Simulation summary

unsupported ultrathin film of alpha-phase Al2O3 (corundum, R-3c) consisting of 6 cation layers parallel to (11-20), hkl in the 4.8 × 4.8 × 13.0 Å cell setting, 1 H2O/36 Å² adsorbed on each face / r2SCAN+rVV10 (remark: not checked against measurements) / cation layer 1–2 spacing change vs. bulk (layer 1 at surface, avg. of both sides) -0.4 % / cation layer 2–3 spacing change vs. bulk (layer 1 at surface, avg. of both sides) 0.0 % / cation layer 3–4 spacing change vs. bulk (layer 1 at surface, avg. of both sides) 0.1 %
a free-standing (101) film of 8 cation layers cut from polar orthorhombic (Pca21) HfO2, polar axis c, with 1 × (OH⁻ added on the positive face and H⁺ added on the negative face) per 36 Å² cell / r2SCAN+rVV10 (remark: not checked against measurements) / relative change in interlayer spacing from the bulk value for cation layers 1 and 2 (layer 1 at the positive face of the polarisation) -9.6 % / relative change in interlayer spacing from the bulk value for cation layers 2 and 3 (layer 1 at the positive face of the polarisation) 1.3 % / relative change in interlayer spacing from the bulk value for cation layers 3 and 4 (layer 1 at the positive face of the polarisation) 0.1 % / relative change in interlayer spacing from the bulk value for cation layers 4 and 5 (layer 1 at the positive face of the polarisation) 0.4 % / relative change in interlayer spacing from the bulk value for cation layers 5 and 6 (layer 1 at the positive face of the polarisation) -1.8 % / relative change in interlayer spacing from the bulk value for cation layers 6 and 7 (layer 1 at the positive face of the polarisation) 5.4 %
freestanding Hf0.5Zr0.5O2 membrane with (111) faces and 5 cation layers, derived from the polar oIII polymorph (Pca2_1), each surface takes up 4 O as peroxide per 45 Å² cell, polar direction c, Hf and Zr ordered in alternate layers / r2SCAN+rVV10 (remark: not checked against measurements) / relative change in interlayer spacing from the bulk value for cation layers 1 and 2 (layer 1 at the positive face of the polarisation) 3.6 % / relative change in interlayer spacing from the bulk value for cation layers 2 and 3 (layer 1 at the positive face of the polarisation) 0.4 % / relative change in interlayer spacing from the bulk value for cation layers 3 and 4 (layer 1 at the positive face of the polarisation) 0.6 % / relative change in interlayer spacing from the bulk value for cation layers 4 and 5 (layer 1 at the positive face of the polarisation) 4.0 %
a free-standing (110) film of 8 cation layers cut from polar orthorhombic (Pca21) ZrO2, polar axis c, 1×2 cell, bare / r2SCAN+rVV10 (remark: this method missed its lab check) / cation layer 1–2 spacing change vs. bulk (layer 1 at surface, avg. of both sides) -17.3 % / cation layer 2–3 spacing change vs. bulk (layer 1 at surface, avg. of both sides) 8.0 % / cation layer 3–4 spacing change vs. bulk (layer 1 at surface, avg. of both sides) -5.7 % / cation layer 4–5 spacing change vs. bulk (layer 1 at surface, avg. of both sides) 3.5 %
freestanding (110)-oriented rutile SnO2 (P42/mnm) film 5 cation layers thick, clean surface / r2SCAN+rVV10 (remark: this method missed its lab check) / cation layer 1–2 spacing change vs. bulk (layer 1 at surface, avg. of both sides) 1.3 % / cation layer 2–3 spacing change vs. bulk (layer 1 at surface, avg. of both sides) 0.0 %
self-supporting (001)-cut sheet of tetragonal anatase (I41/amd) TiO2 made up of 6 layers of cations, 2×2 surface unit cell, area 57 Å², H2O adsorbed on both sides, 6 on each / r2SCAN+rVV10 (remark: not checked against measurements; some molecules are loosely bound and turn easily; sensitive to the arrangement of H) / interlayer relaxation between cation layers 1 and 2 relative to the bulk (numbered from the surface with the higher vacuum level) 0.0 % / interlayer relaxation between cation layers 2 and 3 relative to the bulk (numbered from the surface with the higher vacuum level) -0.2 % / interlayer relaxation between cation layers 3 and 4 relative to the bulk (numbered from the surface with the higher vacuum level) 0.0 % / interlayer relaxation between cation layers 4 and 5 relative to the bulk (numbered from the surface with the higher vacuum level) -0.3 % / interlayer relaxation between cation layers 5 and 6 relative to the bulk (numbered from the surface with the higher vacuum level) -0.5 %
freestanding (110)-oriented rutile GeO2 (P42/mnm) film 4 cation layers thick, 2×1 cell, with 2 × (O replaced by 2 F) on each face per 36 Å² cell / r2SCAN+rVV10 (remark: not checked against measurements) / cation layer 1–2 spacing change vs. bulk (layer 1 at surface, avg. of both sides) 0.2 % / cation layer 2–3 spacing change vs. bulk (layer 1 at surface, avg. of both sides) -0.2 %